Simulation summary

Crystal; Symmetry; Theory; Width of the hyperbolic region [eV]; Average interband ε₂ between 800 and 2500 nm
tetragonal Hf2TiNi2; P4/mbm, no. 127; r2SCAN; 0.00; 56